Simulation summary

r2SCAN+rVV10 predicts that a C atom (bonded to 2 H and 2 C; one of 2 alike) of gaseous bis(ethylcyclopentadienyl)ruthenium (Ru(EtCp)2) (free gas-phase molecule) has a shortest bond length C-H of 1.09 Å, a longest bond length C-H of 1.10 Å, a shortest bond length C-C of 1.50 Å and a longest bond length C-C of 1.52 Å.
optB88-vdW//rev-vdW-DF2 predicts that the reaction Rh(acac)(CO)2* + O* → Rh(CO)2* + CH3C(O)2CHC(CH3)O* on Rh(111) (acac: acetylacetonate) (remark: the same calculation in rev-vdW-DF2 missed its lab check; the saddle is only one stage's, and another may be higher; DFT didn't follow the whole path) has an activation barrier from the separately adsorbed reactants of 1.66 eV.
PBEsol on HSE06 geometries predicts that N incorporated on the O sublattice (N_O) in cubic O₃Y₂ (charge 0, spin 1/2, about C1 symmetry, nucleus: Y with 5 O at 2.22 to 2.33 Å and 1 N at 2.42 Å, 2.42 Å from the atom with the most spin) has a net spin on the atom (in its Voronoi cell) of 0.034 electrons.
PBE0-D3(BJ)//ωB97X-D3(BJ) gives gaseous MoClBr3 (name: tribromochloromolybdenum) (remark: the singlet is spin-contaminated, so the true gap is probably about twice this) an electronic energy of the singlet relative to the triplet of 0.35 eV.
r²SCAN gives a Ga atom (bonded to 4 O at 1.79 to 1.94 Å) in amorphous In-Ga-Zn oxide (In:Ga:Zn = 3:2:1) (defect-free, quenched sample 2) (remark: such values missed their lab check; a learned potential made the glass) a quadrupole coupling C_Q of ⁷¹Ga of 23.5 MHz and a field-gradient asymmetry η of 0.32.
optB88-vdW//r2SCAN+rVV10 predicts that the reaction [C5H7O2]* + HfCl4 → Cl* + [C5H7O2]HfCl3* at a full inhibitor layer of acetylacetone (enol) (bound by Hacac + OH* → C5H7O2* + H2O; 2.0 per nm²) on amorphous TiO2 with 4.1 OH per nm² (1.46 nm² cell) (remark: not checked against measurements; a higher saddle may lie on the way; one patch of a glass that a learned potential made) has a transition-state energy (relative to the separated reactants) of -0.71 eV and an activation barrier (from the adsorbed state) of 1.21 eV.
r2SCAN-D4//PBE0-D3(BJ) gives the gas-phase reaction [Ag(iPr-fmd)]2 → 2 Ag(iPr-fmd) (iPr-fmd: N,N'-diisopropylformamidinato) (remark: not checked against measurements) a dissociation enthalpy at 298 K of 380.4 kJ/mol.
binary-encounter-Bethe (BEB) theory on Hartree-Fock orbitals with an ωB97M-V threshold predicts that gaseous Ti(SH)4 (name: tetrakis(sulfanyl)titanium) (remark: not checked against measurements; Hartree-Fock's electronic state may differ from DFT's) has a peak total electron-impact ionization cross section of 18.6 Å² and an electron energy at the peak of the ionization cross section of 64 eV.
transition-state theory on ωB97M-V//PBE0-D3(BJ) gives the gas-phase reaction ZnH2 → Zn + H2 (remark: not checked against measurements; spin-contaminated) a log10 of the high-pressure rate constant in s⁻¹ (200 °C) of -23.0, a log10 of the high-pressure rate constant in s⁻¹ (300 °C) of -16.4 and a log10 of the high-pressure rate constant in s⁻¹ (400 °C) of -11.8.
PBEsol on HSE06 geometries gives interstitial C next to interstitial O in diamond cubic Si in Fd-3m (charge +1, spin 1/2, about Cs symmetry, nucleus: Si with 4 Si at 2.32 to 2.36 Å, 3.38 Å from the atom with the most spin, mean of 2 alike) (remark: sensitive to the k-mesh) a net spin on the atom (in its Voronoi cell) of 0.018 electrons.
(RPA+rSE)@PBEsol//r2SCAN+rVV10 predicts that the reaction O(surface) + 2 HF(g) → 2 F(surface) + H2O(g) on restructured clean β-Ga₂O₃(010) after O-to-F exchange of 0.7 O nm⁻² at 2 F per O removed (cell area 1.37 nm²) (remark: not checked against measurements; a rebuilt layer, which a real surface needn't reach) has a mean reaction energy (from zero up to this coverage) of -2.31 eV.
transition-state theory on r2SCAN+rVV10 gives the reaction O-H* + Hf(NO3)4 → O-Hf(NO3)3* + HNO3 at a full inhibitor layer of bis(dimethylamino)dimethylsilane (bound by SiMe2(NMe2)2 + H* → SiC4H12N* + C2H7N; 2.1 per nm²), less one molecule per cell, on a-SiO₂ with an OH site density of 4.1 sites/nm² (1.45 nm² supercell, gas pressure 10 Pa) (remark: not checked against measurements; one patch of a glass that a learned potential made; the reference layer relaxed to a lower form; the slab has a lower form; with estimated vibrations) a Arrhenius activation energy of the reaction from the adsorbed state (250 °C) of 0.25 eV, a log10 of the prefactor of the reaction from the adsorbed state in s⁻¹ (250 °C) of 11.1, a log10 of the rate constant of the reaction from the adsorbed state in s⁻¹ (250 °C) of 8.8, a log10 of the reverse rate constant in s⁻¹ (250 °C) of 13.0, a Arrhenius activation energy of desorption of the gaseous product (250 °C) of 0.58 eV and a log10 of the prefactor of desorption of the gaseous product in s⁻¹ (250 °C) of 18.0.
r2SCAN+rVV10 gives orthorhombic Pca2_1 Hf₀.₅Zr₀.₅O₂ doped with Ge on 3.12% of the cation sites, with uncompensated vacancies on 1.56% of the O sites (cell and ions relaxed to zero stress, single Zr₁₆Hf₁₅GeO₆₃ SQS cell) a mean Bader charge of Ge of 1.37 e, a mean Bader charge of Hf of 2.73 e, a mean Bader charge of Zr of 2.69 e and a mean Bader charge of O of -1.35 e.
r2SCAN ΔSCF predicts that a Zn atom (with a share of the trapped electrons; neighbours O at 1.91, 2.12 and 2.13 Å; nearest metal Zn at 2.39 Å; 4.11 Å from the defect) at interstitial H (charge -1; as a hydroxyl; nearest metals Zn at 2.3 Å, Zn at 2.4 Å, Zn at 2.8 Å, Zn at 2.8 Å and In at 2.8 Å) in amorphous In-Ga-Zn oxide (In:Ga:Zn = 5:1:6) (remark: not checked against measurements; a learned potential made the glass; it may ionize in a larger cell; metals trap two of the electrons, and in HSE06 such forms are almost never as stable as charge +1; includes a lasting rearrangement of the glass; without the cell's charged background, about 0.2 eV higher per unit of positive charge) has a core-level Zn 2p binding-energy shift (relative to its element's mean in the defect-free film) of 0.35 eV.
r2SCAN-D4//PBE0-D3(BJ) gives the gas-phase reaction In(dmap)3 + H2O → In(OH)(dmap)2 + Hdmap (dmap: 1-dimethylamino-2-propoxo) (remark: not checked against measurements; the saddle lies below the separated products; the reactants first form a complex; the barrier from the reactants' complex may be much higher) an activation enthalpy at 298 K (one step, from separated reactants) of -29.3 kJ/mol.
HSE predicts that a pair made of B incorporated on the C sublattice and P incorporated on the Si sublattice (B_C–P_Si) in 4H-CSi (ground-state structure at each charge state q) (remark: not checked against measurements) has a relaxation volume (charge +1, Fermi level at the valence band top) of 2.2 Å³, a relaxation volume (charge +1, Fermi level at the conduction band bottom) of 2.6 Å³, a slope of the formation energy with tensile biaxial strain in the (001) plane (charge +1, Fermi level at the valence band top) of -47 meV/%, a slope of the formation energy with tensile strain under uniaxial stress along [100] (charge +1, Fermi level at the valence band top, minimum over orientations) of -59 meV/% and a slope of the formation energy with tensile strain under uniaxial stress along [100] (charge +1, Fermi level at the valence band top, maximum over orientations) of 33 meV/%.